compound; system; theory; d_Zr-Br (new bond, product) [Å]
hydroxylated monoclinic ZrO2(-111), with 4.5 bridging OH per nm²; etch step *Zr + *OH + HBr(g) → *Zr-Br + H2O(g) (HBr turning OH into H2O), 1.33 nm² cell; r2SCAN+rVV10; 3.36